CoFe₄In₂ (R3̄m), -0.75% [0001] uniaxial strain / PET-OMat-S (machine-learned potential) / atomic volume 13.9 Å3/atom
Co₃Fe₃MnPt (P4mm) / DFT-PBEsol (remark: not the ground state) / magnetic moment 1.91 Bohr magnetons per atom